cubic indium arsenide (space group F-43m), niobium substitutional on indium (NbIn), with 6.25% niobium; HISS (remark: doubtful); calculated largest spacing between adjacent energy levels near the Fermi level: 0.917 eV [measured: undoped InAs (F-43m): band gap 0.35 eV (300 K)]
CeC3O6H3 (space group R3m), neutral C vacancy, 26-atom cell; DFT (PBEsol); density of states N(E) averaged over approximately E_F ± 0.4 eV: 0.026 states/eV per atom; M_tot per cell: 0.000 Bohr magnetons; maximum site-projected spin moment: 0.000 Bohr magnetons
CaPS3 (space group R-3), isolated sheet, 3 monolayers; r2SCAN+D3(BJ); calculated electronic band gap: 3.13 eV
(11-20)-oriented InSiO3 surface (space group P-31m), thickness t = 4.8 Å; DFT (r2SCAN); ionization potential: 7.44 eV
(100)-oriented BaCaCdSb2 surface (space group Cmc2_1), thickness t = 4.7 Å; hybrid DFT (HSE06); ionization potential: 4.22 eV
NbWV2S5Te3 (space group Pm); r2SCAN+D3(BJ); formation enthalpy: -0.79 eV/atom
Ca4PdAu2Ag (space group R-3m), neutral silver vacancy (VAg), 32-atom supercell; DFT (PBEsol); density of states N(E) averaged over approximately E_F ± 0.4 eV: 0.561 states/eV per atom
Mn2ZnC (space group P6_3/mmc); PET-OMat-S (machine-learned potential); compression modulus: 149 GPa